PBE0-D3(BJ) run on the gas-phase reaction HfFCl3 → HfCl3 + F finished: interatomic distance from hafnium to the fluorine atom of the leaving ligand in the reactant = 1.871 angstrom, total Wiberg-Mayer bond index to the leaving ligand = 0.89, compliance-based force constant of the bond that breaks = 451 N/m, net charge on the dissociating ligand in the undissociated reactant from Bader analysis = -0.68 e, vertical electronic dissociation energy (unrelaxed fragments) = 674 kJ mol⁻¹
r2SCAN-D4//ωB97X-D3(BJ) run on reaction HfCl₂(NH₂)₂(g) + e⁻ → HfCl(NH₂)₂⁺(g) + Cl(g) + 2e⁻ (remark: not checked against measurements) finished: thermochemical threshold Eth(0 K) = 11.83 eV
r2SCAN + T-matrix and Boltzmann transport run on zinc-blende InP (space group F4̄3m), Ge dopant on an In site, 1E20 defects/cc, defect charge +1, free-carrier scattering off (remark: this method missed its lab check on dopants that give free carriers) finished: κL (300 K, defect mass perturbation only) = 47.2 W m-1 K-1
r2SCAN+rVV10//rev-vdW-DF2 run on SiHF₂* → SiHF* + F* on Ir(111) (remark: not checked against measurements) finished: reaction energy at infinite separation of the adsorbed species = 1.02 eV